compound  space group  theory  bulk modulus [GPa]
Sn4Sb2P  R-3m  r2SCAN+rVV10  51